DFT results

[revPBE+D3] Ce3Al (space group P63/mmc): total magnetic moment per atom = 0.00 μB per atom
[r2SCAN+D4] A15 Nb3Au: total magnetic moment per atom = 0.16 μB per atom
[B3LYP] Rb2CuCl4 (space group Cmce): total magnetic moment per atom = 0.14 μB per atom
[r2SCAN0] YNi2B2C (space group I4/mmm): total magnetic moment per atom = 0.00 μB per atom